crystal	symmetry	functional	electron effective mass [m_e]
Sn2HfSiO8	R3m, No. 160	DFT-PBEsol	0.68